Computed values

single Pt atom on free-standing graphene with a V4 pore formed by removing a C atom together with its three nearest neighbours, 6 rim atoms each capped by one H, at the transition state for crossing the sheet
functional: r2SCAN+rVV10
shortest Pt-H distance: 2.02 angstrom